Computed values

We ran LC-ωPBE-D3(BJ)/SMD//B3LYP-D4 on the aqueous oxidation of the Ge-H bond of GeH(GeH3)2-H (a cluster model of germanium) by HO2⁻ (1 further explicit water, etchant at 1 mol/L, one-step oxidation) (remark: this method missed its lab check; the change with temperature is unreliable; with so few waters the separated reactants lie too high, so the etchant seems too reactive; ωB97M-V's barriers for Ge and SiGe are far above those from measured etch rates) and found that its decadic logarithm of the Eyring–Polanyi rate per bond in s⁻¹ at 80 °C with etchant at 1 mol dm⁻³ is -10.7.
We ran HSE06 hybrid DFT on Si on Ga's site with added H near the interface of amorphous SiO2 on amorphous InGaZnO4 (2.5 Å into the amorphous InGaZnO4 from interface 1) (remark: one site in one model; not checked against measurements) and found that its E_reaction (passivation, H2 reservoir) at E_F = E_midgap of amorphous InGaZnO4, negative for exothermic is -1.57 eV.
We ran LAK on r²SCAN geometries on an O atom (bonded to 2 In and 1 Ga; 3.63 Å from the defect) at an O vacancy (charge 0; the missing O was bonded to 2 In and 2 Zn; nearest metals In at 1.7 Å, In at 2.2 Å, Zn at 2.2 Å, Zn at 2.6 Å and In at 3.4 Å) in a-InGaZnO (In:Ga:Zn = 4:2:3) (remark: such values missed their lab check; a learned potential made the glass) and found that its nuclear quadrupole coupling constant C_Q of ¹⁷O is -3.44 MHz.
We ran r²SCAN on r²SCAN+rVV10 geometries on a C atom (bonded to 2 O and C, and to O of the surface) of intact adsorbed acetic acid on clean monoclinic ZrO2(-111) surface (surface coverage 0.75 nm⁻²) (remark: at best metastable, as a reacted form is lower) and found that its Bader atomic charge q(C) in the electronic ground state is 1.57 e, its Bader charge of C with the core hole (hole charge included) is 0.39 e and its adsorbate Bader electron gain in the core-hole state (overstates charge transfer) is 0.69.